Computed values

With MACE-MPA-0 (machine-learned potential), we obtain for YLu2Ni3In3 (space group Amm2) a formation energy per atom of -0.51 eV/atom.
With optB88-vdW, we obtain for a (111)-oriented surface of Li2PtH6 (space group Fm-3m) (11.4-Å-thick slab) an ionization energy of 6.46 eV.
Calculations on a neutral W vacancy (10-fold site) in W2B3 (space group Imm2) (25-atom cell, B-rich) with DFT-HSE06 (remark: doubtful: it includes the strain energy of another functional's geometry) yield an E_form of 1.59 eV.
As measured, CrIr3 (Pm-3m) has a = 3.801 Å (α', ordered Cu3Au type). Calculations on CrIr3 (space group Pm-3m) with DFT-r2SCAN yield a cell length a of 3.806 Å, a calculated density of 18.93 g/cc, a mean distance to the closest neighbouring atom of 2.691 Å and a shortest interatomic distance of 2.691 Å.
With HISS, we obtain for a (10-10)-oriented surface of SrCu3 (space group P6_3/mmc) (10.8-Å-thick slab) (remark: doubtful: it includes the strain energy of another functional's geometry) a γ_surf of 1.06 J m-2.
Calculations on Ta4WMo5 (space group P4/mmm) with DFT-PBEsol yield a C33 of 443.0 GPa, a C44 of 84.62 GPa, a Hill-averaged Poisson ratio of 0.320, a polycrystalline longitudinal elastic wave velocity vl of 5.286 km s⁻¹, a polycrystalline shear wave velocity of 2.718 km s⁻¹ and a Debye temperature ΘD from the average sound velocity of 358.4 K.
Calculations on hydrogen on the oxygen site (H(O)) in powellite (CaMoO4) (sublattice concentration 1/16) with DFT-r2SCAN yield a net spin magnetization integrated over the cell of 1 μ_B.
With DFT-HSE06, we obtain for a (100)-oriented surface of ThCo2P2 (space group P4/nmm) (6.0-Å-thick slab) a theoretical E_gap of 0.00 eV.
Calculations on Ca3AuSn3Ge2 (space group P31m) with r²SCAN-L yield a mean density of states in a window of roughly ±0.4 eV centred on EF of 0.396 states/eV per atom.
With r²SCAN+D3(BJ), we obtain for a neutral Ti vacancy (site 1 of 2) in HfTi4Te10 (space group P-3m1) (45-atom cell) an average outward movement of the atoms coordinating the defect site of -0.100 Å and a maximum displacement of a host atom from its unrelaxed position of 0.166 Å.
Calculations on Po substituting for Te in a sheet of TeSe2 (1 in 12) with DFT-r2SCAN yield an EA of 3.83 eV.
With B3LYP, we obtain for chromium on the silicon site (Cr(Si)) (site 3 of 3) in delta-SrSiO3 (sublattice concentration 1/6) a theoretical largest energy gap near the Fermi level of 4.157 eV, a theoretical energy gap between occupied and unoccupied states of 4.157 eV, a net spin magnetization integrated over the cell of 2 μ_B and a maximum spin magnetic moment on a single atom of 1.572 μ_B.
Calculations on NbNiSi (space group P4/nmm) with DFT-PBEsol yield a cell volume per atom of 13.3 Å³ per atom.
Calculations on a (101)-oriented surface of V5WRu4 (space group P4/mmm) (11.7-Å-thick slab) with DFT-HSE06 yield a work function φ of 3.97 eV.
With r²SCAN50, we obtain for a neutral molybdenum antisite on the tellurium site (Mo(Te)) in Mo2S3Te (space group C2/m) (calculated in a cell of 24 atoms) a theoretical largest energy gap near the Fermi level of 2.737 eV, a theoretical energy gap between occupied and unoccupied states of 2.737 eV, a net spin magnetization integrated over the cell of 2 μ_B and a maximum spin magnetic moment on a single atom of 3.102 μ_B.
Calculations on the (110) surface of Y3Co2Ni (space group P4/mmm) (4.7 Å film) with PET-OMat-S (machine-learned potential) yield a γ_surf of 0.94 J m-2.